{"compound": "SnGeO3", "space_group": "P21/c", "method": "vdW-DF3-opt2", "hole effective mass (harmonic mean over directions) [m₀]": 1.314}
{"compound": "SrLaCuTe3", "space_group": "P21/m", "method": "r2SCAN-L", "remark": "doubtful", "hole effective mass (harmonic mean over directions) [m₀]": 0.817}
{"compound": "MgBeSnPbAs4", "space_group": "I-4, #82", "method": "mBEEF", "hole effective mass (harmonic mean over directions) [m₀]": 0.135, "mixing energy relative to MgBeSn2As4 and MgBePb2As4 in the I-4 structure [meV/atom]": 5.471}
{"compound": "BiGaO3", "space_group": "R-3, #148", "method": "r2SCAN+D3(BJ)-ATM", "hole effective mass (harmonic mean over directions) [m₀]": 1.567}